Calculated properties

compound, case, theory, remark, stable charge across the gap of Si0.75Ge0.25 [e]
an O vacancy with added 2 F near the interface of HfO2/SiO2 on Si0.75Ge0.25(001) strained to Si, "0.1 Å into the amorphous SiO2 from interface 1, the upper (001) face of Si0.75Ge0.25 against SiO2", HISS, one site in one model; shallow levels aren't counted, 0.00
interstitial O near SiO2 on Si-strained Si0.75Ge0.25(110), "0.3 Å into the Si0.75Ge0.25 from interface 1, bonded to 2 Si at charge 0", DFT-HSE06, one site in one model; shallow levels aren't counted, 0.00